Calculated properties

wurtzite GaN, Ga vacancy, net spin 2 μB at charge -1 and 1 μB at charge -2 | HISS (remark: this method missed its lab check) | transition level above valence band (-1/-2): 2.26 eV | transition level below conduction band (-1/-2): 1.80 eV
F adatom defect in free-standing monolayer MoTe2 (2H phase) | dielectric-dependent range-separated hybrid r2SCAN (remark: such values missed their lab check) | transition level above valence band (+1/0): 0.61 eV | transition level below conduction band (+1/0): 1.30 eV | transition level relative to the vacuum level (+1/0): -4.79 eV | transition level above valence band (0/-1): 0.84 eV | transition level below conduction band (0/-1): 1.06 eV | transition level relative to the vacuum level (0/-1): -4.56 eV
alpha-quartz SiO2 (space group #154), Si-site Ge | r2SCAN with HSE06 band edges (remark: an unsure finite-size correction; the host's gap may be too narrow) | transition level above valence band (0/-2): 6.58 eV | transition level below conduction band (0/-2): 1.21 eV
zinc-blende CdS (space group #216), interstitial P atom | r2SCAN with HSE06 band edges (remark: a lower state may be missing; a charge may not be stable) | transition level above valence band (+2/+1): 0.86 eV | transition level below conduction band (+2/+1): 1.24 eV
tetragonal PbTiO3 (space group P4mm), Si on O's site, on the 1b site with 1 Ti neighbours at a mean 1.76 Å | r2SCAN with HSE06 band edges (remark: a charge may not be stable; a lower state may be missing; the host's gap is unsure) | transition level above valence band (+2/-2): 2.36 eV | transition level below conduction band (+2/-2): 0.70 eV
ferroelectric LiNbO3 (space group R3c), interstitial W | DD-RSH-CAM (remark: a lower state may be missing; spin-orbit coupling matters here, and is left out; less sure for a partly filled d or f shell; the guest may have taken a host atom's site; this method missed its lab check) | transition level above valence band (+5/+3): 4.38 eV | transition level below conduction band (+5/+3): 1.91 eV | transition level above valence band (+3/+1): 4.85 eV | transition level below conduction band (+3/+1): 1.44 eV
zinc-blende Si0.5Ge0.5 (space group #216), pair made of the Ge vacancy and an interstitial F atom, an ordered alloy, in its lowest form at each charge | DD-r2SCAN (remark: the spin is unsure; not checked against measurements) | transition level above valence band (-1/-2): 1.01 eV | pressure coefficient of the transition level's height above the valence band (-1/-2): -2 meV/GPa | pressure coefficient of the transition level's depth below the conduction band (-1/-2): -14 meV/GPa
As2Se3 (space group #12), As-site W, on the 4i site with 6 Se neighbours at a mean 2.68 Å | DD-RSH-CAM (remark: spin-orbit coupling matters here, and is left out; less sure for a partly filled d or f shell; this method missed its lab check) | transition level above valence band (+1/-1): 0.77 eV | transition level below conduction band (+1/-1): 0.17 eV
cubic Y2O3 (space group #206), interstitial B atom | DD-RSH-CAM (remark: a lower state may be missing; a charge may not be stable; the host's gap may be too wide; this method missed its lab check) | transition level above valence band (+3/+2): 5.07 eV | transition level below conduction band (+3/+2): 2.01 eV | transition level above valence band (+2/+1): 5.31 eV | transition level below conduction band (+2/+1): 1.77 eV
α-Al2O3 (space group R-3c), Gd on Al's site | DD-RSH-CAM (remark: a charge may not be stable; the carriers may be the host's own; the host's gap may be too wide; 4f levels left out) | transition level above valence band (+2/+1): 1.78 eV | transition level below conduction band (+2/+1): 8.20 eV
diamond (C), substitutional As impurity | r2SCAN with HSE06 band edges (remark: may be too deep; the host's gap may be too narrow; only probably shallow; this method missed its lab check) | transition level above valence band (+1/0): 5.03 eV | transition level below conduction band (+1/0): 0.27 eV
Zn_In point defect in suspended monolayer InSe | HSE (remark: such values missed their lab check) | transition level above valence band (+1/0): 0.75 eV | transition level below conduction band (+1/0): 1.51 eV | transition level relative to the vacuum level (+1/0): -5.68 eV | transition level above valence band (0/-1): 1.06 eV | transition level below conduction band (0/-1): 1.21 eV | transition level relative to the vacuum level (0/-1): -5.37 eV
rhombohedral LaAlO3, La vacancy, in its lowest form at each charge | HSEsol (remark: not checked against measurements) | transition level above valence band (-2/-3): 0.72 eV
zinc-blende BAs, B-site Ta | G0W0 from r2SCAN + r2SCAN relaxation energies (remark: spin-orbit coupling matters here, and is left out; less sure for a partly filled d or f shell; not converged with the cell's size; not checked against measurements) | transition level above valence band (+1/0): 1.01 eV | transition level above valence band (0/-1): 1.32 eV
O2 on Se's site in free-standing monolayer 1T-SnSe2 | r2SCAN+rVV10+SOC (remark: the same atoms are lower as another defect; one charge is never the lowest in HSE06 (negative U); such values missed their lab check) | transition level above valence band (+2/+1): -0.11 eV | transition level below conduction band (+2/+1): 1.18 eV | transition level relative to the vacuum level (+2/+1): -6.40 eV
B on N's site beside a vacancy of N in free-standing monolayer h-BN | rev-vdW-DF2 (remark: such values missed their lab check) | transition level above valence band (+1/0): 0.55 eV | transition level relative to the vacuum level (+1/0): -5.42 eV | transition level above valence band (0/-1): 3.12 eV | transition level relative to the vacuum level (0/-1): -2.86 eV